Computed values

P63/mmc Ti3AlC2(0001) on P63mc GaN(10-10) by r²SCAN+rVV10 → shortest distance across 2.03 Å, interface dipole 0.661 eV
cubic Ir(100)/orthorhombic PdS2(001) stack by r²SCAN+rVV10 → shortest distance across 2.21 Å, interface dipole 0.957 eV